DFT results

Compound  System  Theory  Remark  Result
SiH2Cl2 oxidative addition at Rh(Me-amd)(CO) forming RhH(Me-amd)(SiHCl2)(CO) in the gas phase  Me-amd: N,N'-dimethylacetamidinate  collision theory for hard spheres 5 Å across  not checked against measurements; no saddle was found, and the real rate may be far lower; may be far slower at low pressure  upper limit to log₁₀ k at 100 °C (high-pressure limit, k in cm³ molecule⁻¹ s⁻¹) -9.6; upper limit to log₁₀ k at 200 °C (high-pressure limit, k in cm³ molecule⁻¹ s⁻¹) -9.5; upper limit to log₁₀ k at 300 °C (high-pressure limit, k in cm³ molecule⁻¹ s⁻¹) -9.5; upper limit to log₁₀ k at 400 °C (high-pressure limit, k in cm³ molecule⁻¹ s⁻¹) -9.4
Ge(100)-(2×1):H,SH in which every dimer carries one SH and one H and every SH sits on the same side of the row  etch step (*Ge)2(*GeH)Ge(SH) + HF(g) + HF(g) → (*Ge)2(*GeH)GeF + HF(g) + H2S(g) (HF replacing SH, with a second HF as the proton's relay), site Ge starting with bonds to S at 2.26 Å and to Ge at 2.45, 2.46, 2.50 Å, 1.28 nm² cell  ωB97M-V//r2SCAN+rVV10  not checked against measurements  pre-reaction coadsorption energy of both molecules, negative when bound -0.93 eV